At the DFT-PBEsol level, cubic AuHg3 [Pm-3m] shows a density of states within about 0.2 eV of the Fermi level of 0.415 states/eV per atom. At the WC level, Heusler Ni2CuSn (ε_[111] = +2.4%, uniaxial) shows a density of states within about 0.2 eV of the Fermi level of 0.574 states/eV per atom and a mean Fermi velocity of 5.906 10⁵ m/s.